First-principles data

Formula  Space group  System  Functional  Remark  Result
clean Ir(111)  -  ordered monolayer of the alkyne C12H5F17 (R-C≡CH → RCC* + ½ H2, R = 1H,1H,2H,2H-perfluorodecyl), areal density 3.14 nm⁻², 2-molecule supercell  rev-vdW-DF2  -  number of gauche torsions along the tails, Ng 0 per cell; average number of bonds to the surface 5 per molecule; average C(molecule)–Ir(surface) bond distance 2.16 Å
amorphous MgAl2O4 with one added Ir atom  -  EF at midgap  HSE06 on r2SCAN geometries  not checked against measurements; a learned potential made the glass  thermodynamically stable charge state 1 e
clean Al(111)  -  surface Al atom (bonded to 6 Al, and to N of the adsorbate; 0.6 Å above the adsorbate-free surface's top heavy atom; one of 2 alike) beside intact adsorbed Hf(NEtMe)4, coverage 0.69 × 10¹⁴ cm⁻²  RPBE ΔSCF on r2SCAN+rVV10 geometries  its lab check passed, but had no case like this  EB(Al 2p3/2) (EF = 0, calibrated to one experimental line) 73.01 eV; ΔEB(Al 2p3/2) relative to the substrate line 0.37 eV
cubic gold  Fm-3m, no. 225  C interstitial at the (111) coherent twin boundary  PBEsol on rescaled r2SCAN geometries (VASP)  not checked against measurements  segregation energy at the lowest-energy site in the fault (negative = bound) -0.094 eV
single O vacancy near where Al2O3 meets the In-terminated (001) face of InP  -  0.7 Å into the amorphous Al2O3 from interface 2, the lower cation-terminated (001) face of InP against Al2O3, at a site bonded to 2 Al + 1 In  TASK  one site in one model; one charge is only metastable; the same calculation in HSE06 missed its lab check  energy of the +1/0 transition level relative to the valence-band edge of InP -0.19 eV
anatase-phase TiO2 with 1 Ti replaced by In and 1 O replaced by F in a cell of 16 formula units  -  most stable arrangement identified, unstressed, Pmm2 (No. 25), ideal anatase frame with a ≤ b  r2SCAN+rVV10  not checked against measurements; the cell is polar, so this may be a frozen ferroelectric's response; includes local shifts around the defects  formal-charge ionic polarization 1.8 μC/cm2
gas-phase dissociative ionization e⁻ + VH(vinyl)3 → VH(vinyl)2⁺ (rearranged) + C2H3 + 2 e⁻  -  -  CCSD(T)//ωB97X-D3(BJ)  not checked against measurements; a large triples correction  thermochemical onset at 0 K 8.37 eV
Ni  Fm-3m  free-standing 0.52 nm thick (100) film, 3 atomic layers, 300 K, current along [001]  RPBE on rescaled PBEsol geometries  not checked against measurements  ballistic Landauer conductance per unit width at μ − EF = -0.2 eV 11.3 G₀/nm; ballistic Landauer conductance per unit width at μ − EF = -0.1 eV 10.7 G₀/nm; ballistic Landauer conductance per unit width at μ − EF = +0.1 eV 11.1 G₀/nm; ballistic Landauer conductance per unit width at μ − EF = +0.2 eV 9.80 G₀/nm
monoclinic hafnium dioxide  P2_1/c, no. 14  N-S pair (N_O–S_O), charge 0, spin 1/2, on the O site with 4 Hf at a mean 2.20 Å and the O site with 3 Hf at a mean 2.08 Å, about C1 symmetry, nucleus: S with 5 Hf at 2.43 to 3.07 Å, 1 N at 2.49 Å and 3 O at 2.62 to 2.72 Å, part of the defect, 2.49 Å from the atom with the most spin  HSE06  this charge is never the stable one; the isotropic part lacks core polarization  ³³S Fermi contact hyperfine coupling 66.8 MHz; dipolar part T of the ³³S hyperfine tensor (A∥ = A_iso + 2T) 40.9 MHz
4H-silicon carbide  -  Be-O pair (Be_Si–O_i), 4H polytype, charge -1, spin 1/2, on the quasi-cubic site of Si, about Cs symmetry, nucleus: Si with 1 O at 1.67 Å and 3 C at 1.83 to 1.87 Å, 2.49 Å from the atom with the most spin  HSE06  -  site spin magnetisation (Voronoi-cell integration) 0.015 electrons; spin-up minus spin-down s occupation in the atom's PAW sphere 0.005 electrons; Np↑ − Np↓ in the atom's PAW sphere 0.003 electrons; d contribution to the site's PAW-sphere spin magnetisation 0.006 electrons
tetragonal Ta4N3  I4/mmm, no. 139  Ta-site Fe (Fe_Ta), B1-derived structure with ordered vacancies, energetically preferred inequivalent site  PBEsol on r2SCAN geometries  not checked against measurements  defect formation energy of dissolved Fe, chemical potentials fixed by bulk Fe and bulk Ta 1.88 eV
metal-insulator-metal stack (monoclinic HfO2(001), Ti3AlC(001) electrodes)  -  Ti atom (bonded to 2 C at 2.02 Å, 1 F at 2.14 Å and 2 Al at 2.77 to 2.88 Å; bonded to the added F; 2.1 Å into the electrode from the electrode's other outer plane) at interstitial F (4.1 Å into the electrode from the electrode's outer plane) in a stack  r2SCAN  one small model of the interface; the stack's own moments are left out  ground-state Bader charge of Ti 1.28 e
clean AlN(10-10)  -  surface Al atom (bonded to H and 3 N; 0.1 Å above the adsorbate-free surface's top heavy atom) beside reacted SiH3(NiPr2) (split into C6H16NSi (on Al and N) and H (on Al)), coverage 1.08 × 10¹⁴ cm⁻²  r2SCAN ΔSCF on r2SCAN+rVV10 geometries  its lab check passed, but had no case like this; its calibration, in a metal, may not carry over; other products may be lower  EB(Al 2p3/2) (adsorbate-free surface E_vac = 0, calibrated to one experimental line) 78.09 eV
SiO2-covered Si(111) (model #2)  -  O atom (bonded to 2 Si at 1.60 to 1.61 Å with an angle of 162°; 4.4 Å from the defect's centre; 1.8 Å into the amorphous SiO2 from the interface) at a Si dangling bond (backed by three Si, a centre of the Pb family) (charge +1; 1.5 Å into the Si from the interface) in a stack  HSE06 ΔSCF  atoms' shifts narrowly missed their lab check; one small model of the interface  O 1s binding energy shift relative to the average inside the defect-free amorphous SiO2 -0.09 eV
parallel CdI2-type ZnBr2-on-SnS2 bilayer in AbC BcA registry  -  stacking written from the bottom layer up, anion sites capitalized, lattice mismatch fully accommodated by strain  optB86b-vdW  not checked against measurements; sensitive to the choice of valence shells  interlayer sliding energy measured from the AbC AbC registry 6.28 meV per unit cell; interlayer distance between facing atomic planes 3.168 Å
cubic niobium metal  Im-3m, no. 229  substitutional K atom (K_Nb)  optB86b-vdW on r2SCAN geometries  not checked against measurements  solution energy of K relative to bulk K 5.23 eV
polar orthorhombic (Pca21) ZrO2 with Ge on 6.25% of the cation sites and Sn on 6.25% of the cation sites  -  stress-free, one quasi-random Zr28Ge2Sn2O64 cell, uniform polarization reversal with oxygen crossing the cation planes, through Pbcm  r2SCAN  not checked against measurements  polarisation switching barrier 163.8 meV per formula unit; energy of the switched state relative to the initial state, with the dopant sites unchanged 0.5 meV per formula unit; ferroelectric polarization Ps along c, half of the total reversal 2P_s 84.9 μC/cm2
(100) AgCl surface  -  reaction Ag* + CO(g) → Ag(CO)* at a top Ag atom (originally bonded to 4 Cl), cell area 1.81 nm²  rev-vdW-DF2//r2SCAN+rVV10  not checked against measurements; the whole slab distorted, so it may not be the real surface  reaction energy of ligand uptake -0.38 eV
amorphous oxide with a metal composition of In:Ga:Zn = 1:4:1  -  O atom (neighbours Ga at 1.86 Å (which has 4 O), Ga at 1.89 Å (3 O), Zn at 1.98 Å (4 O); 3.09 Å from the defect) at an O vacancy holding one H (charge 0; as H on metal; the missing O was bonded to 3 Ga; nearest metals Ga at 1.8 Å, Ga at 2.1 Å, Ga at 2.3 Å, Zn at 2.8 Å and Ga at 3.1 Å)  LAK on r2SCAN geometries  a learned potential made the glass; this form is never the stable one in HSE06  s-like net spin within the atom's PAW radius 0.010 electrons; np↑ − np↓ within the atomic PAW sphere 0.051 electrons
rutile SnO2  P42/mnm  Mn on Sn's site, charge +1, spin 2, about C2v symmetry, nucleus: Sn with 6 O at 2.05 to 2.11 Å, 3.7 Å from the atom with the most spin, mean of 4 alike  PBEsol on HSE06 geometries  the isotropic part lacks core polarization  Fermi contact term of the ¹¹⁹Sn hyperfine interaction -9.47 MHz; ¹¹⁹Sn dipolar hyperfine coupling T (A∥ = a_iso + 2T) -0.67 MHz
cubic scandium(III) oxide  -  N-H pair (N_O–H_i), charge state 0  r2SCAN  -  Bader charge on a single Sc atom at 2.1 Å from the defect centre 2.03 e; q_Bader(Sc) averaged over 2 atoms 2.2 Å from the defect center 2.04 e; Bader charge on a single O atom at 2.3 Å from the defect centre -1.39 e; Bader charge on a single O atom at 2.7 Å from the defect centre -1.39 e; Bader charge on a single Sc atom at 2.7 Å from the defect centre 2.07 e; q_Bader(O) averaged over 2 atoms 2.8 Å from the defect center -1.38 e
amorphous oxide with a metal composition of In:Ga:Zn = 3:1:1  -  Ga atom (bonded to 4 O; 3.31 Å from the defect) at an O vacancy holding one H (charge -1; as H on metal; the missing O was bonded to 2 In and 2 Zn; nearest metals Zn at 1.7 Å, Zn at 1.9 Å, In at 2.4 Å, Zn at 2.5 Å and Ga at 3.2 Å)  LAK on r2SCAN geometries  such values missed their lab check; a learned potential made the glass; it may ionize in a larger cell; metals trap two of the electrons, and in HSE06 such forms are almost never as stable as charge +1; includes a lasting rearrangement of the glass  ⁷¹Ga QCC (C_Q) 16.4 MHz
the reaction WBr5(g) + 15/17 (CH3)3CNH2(g) → W(s) + 20/17 CH3CCH(g) + 0.4412 N2(g) + 5 HBr(g)  -  -  optB88-vdW//rev-vdW-DF2  this method missed its lab check, putting depositions too far uphill  reaction energy without zero-point or thermal corrections 5.30 eV; Gibbs reaction energy at 200 °C, all gases at 1 bar each 1.36 eV; Gibbs reaction energy at 300 °C, all gases at 1 bar each 0.69 eV; Gibbs reaction energy at 400 °C, all gases at 1 bar each 0.02 eV
aqueous conversion of [Ru(C2H3O2)(OH)3(H2O)2] (octahedral, triplet, ligand bound by 1 carboxyl O) to [Ru(C2H3O2)(OH)3(H2O)2] (octahedral, singlet, ligand bound by 1 carboxyl O)  -  ligand, in any protonation state: acetate  r2SCAN-D4/SMD//B3LYP-D4 with no outer waters  not checked against measurements  standard-state Gibbs free energy change (25 °C) 21.5 kJ mol⁻¹
inward diffusion of H at the Mo/Si-terminated tetragonal MoSi2(110) surface  -  inward hop of the weakest-bound adsorbed H (9.3 nm⁻², 5/cell) from its most stable surface site to the most stable site ≤2.15 Å under the surface, other adatoms remaining on top, no tunneling  rev-vdW-DF2 + harmonic transition-state theory  not checked against measurements; metastable, as a structure with two adatoms bonded lies lower  lg(k/s⁻¹) at 200 °C -0.7; lg(k/s⁻¹) at 300 °C 1.7; lg(k/s⁻¹) at 400 °C 3.4
the aqueous equilibrium [Cu(H2O)4]⁺ + C9H6NO⁻ ⇌ [Cu(C9H6NO)(H2O)] + 3 H2O  -  ligand, in any protonation state: 8-hydroxyquinolinate  DLPNO-CCSD(T)/CBS//B3LYP-D4 plus ωB97M-V/SMD solvation with no outer waters  the same calculation in ωB97M-V/SMD missed its lab check; the method's mean absolute error on like measurements is 9.5 log units  log K for binding at 25 °C 17.5
In at the Σ9 (111)/(-1-15)[1-10] asymmetric tilt grain boundary in fcc Cu  -  substituting on the most compressed Cu site, one solute atom per 1.00 nm²  r2SCAN  this method missed its lab check  segregation energy relative to a substitutional site in bulk Cu (negative = favorable segregation) 0.29 eV
cubic cobalt disilicide  Fm-3m, no. 225  free-standing (111) slab, 0.61 nm thick,, 6-atomic-layer slab, both surfaces Si-terminated, unrelaxed spacing of 0.77 Å to the subsurface Co layer, ordered F adlayer (8.2 atoms/nm²) on the top surface, T = 300 K, transport along [10-1]  r2SCAN  not checked against measurements  ballistic Landauer conductance per unit width at μ − EF = +0.2 eV 3.90 G₀/nm
FE Hf0.5Zr0.5O2(001) (Pca2_1) between Si-terminated MoSi2(001) plates with no voltage across them  -  8 cation planes thick, ordered alloy, tetragonal MoSi2 strained to fit the film, abrupt single-domain model, polarization counted from cubic fluorite  LDA on r2SCAN+rVV10 geometries  the same calculation in HSE06 missed its lab check  Φn (P pointing toward the interface) 2.04 eV
ZrC  Fm-3m  interstitial Co  r2SCAN  -  Bader charge on Co 0.25 e; atomic magnetic moment of cobalt 1.45 Bohr magnetons; trace of the relaxation volume tensor 15.9 Å3; closest Co-C contact 2.02 Å; closest Co-Zr contact 2.32 Å
H(ads) on Mo(321) predosed with I to 5.4 atoms per nm²  -  A = 1.11 nm²  r2SCAN+rVV10//rev-vdW-DF2  the same calculation in rev-vdW-DF2 missed its lab check on clean surfaces  formation energy with H2(g) as the reference state -0.65 eV; adsorption energy penalty vs. the clean surface (positive = weaker binding) 0.25 eV
an O vacancy near the interface of SiO2 on the polar faces of 4H-SiC  -  5.0 Å into the amorphous SiO2 from interface 1, the Si face, (0001), of 4H-SiC against SiO2  HSE06  one site in one model; a metastable level; this method missed its lab check  defect level (+2/+1) above EV of 4H-SiC 0.58 eV